First-principles data

When monoclinic Tl₂MnSiS₄ [C2/c] is calculated with r2SCAN+rVV10, the electron density-of-states effective mass is 3.0 m0, the effective DOS N_c (T = 300 K) is 1.3e+20 per cm³, the energy separation to the next conduction band of the same spin is 0.00 eV, the hole effective mass is 4.0 m0, the hole density-of-states effective mass is 6.0 m0 and the effective density of states in the valence band at room temperature is 3.7e+20 per cm³. When rhombohedral Ca₄AgCd₃ [R-3m] is calculated with r²SCAN, the σ_abs/V for a small spherical nanoparticle in water at λ = 400–700 nm is 37 μm²/μm³ and the σ_abs/V for a small spherical nanoparticle in water at λ = 700–1350 nm is 4.7 μm²/μm³. When Zr2V3W [R-3m] is calculated with r²SCAN, the net spin magnetisation including spin-orbit coupling is 0.30 μB per formula unit. When tetragonal Ni₄S [P-42₁c] is calculated with r²SCAN, the Ni 3d PDOS per atom integrated over occupied states is 8.9, the nickel 3d band centre (filled states only, Fermi level at zero) is -1.92 eV, the S 3p PDOS per atom integrated over occupied states is 4.4 and the sulfur 3p band centre (filled states only, Fermi level at zero) is -7.54 eV.